Compound & Symmetry & Theory & G [GPa] & Young modulus [GPa] & Poisson's ratio & Volumetric mass density [g/cc] & Bulk modulus (K) [GPa] & Universal anisotropic index \\
\hline
CaSn3S4 & Cmmm & r2SCAN & 32.5 & 82.4 & 0.27 & 4.46 & 59.3 & 1.5 \\
RbCrUO6 & P21/c & r²SCAN+U & 20.9 & 53.4 & 0.28 & 5.33 & 32.1 & 2.4 \\